monoclinic BiSb3S3Te3 (space group Cm, monoclinic), free-standing 2D crystal, 1L nanosheet by LDA (remark: doubtful) → CBM depth below vacuum 5.06 eV
rhombohedral GeSi5N8 (space group R-3m, rhombohedral), Sb atom occupying a Si lattice site (6-fold site), substitution level 1/10 by PBE → computed widest gap in the density of states around E_F 1.867 eV, computed energy gap between occupied and unoccupied states 0.000 eV
monoclinic Pd5Pt3Ge4Si4 (space group Pm, monoclinic) by r2SCAN (remark: doubtful: it includes the strain energy of another functional's geometry) → formation energy -0.52 eV/atom
NiCuAl (space group I4mm) by LDA → density of states within about 0.2 eV of the Fermi energy 0.437 states/eV per atom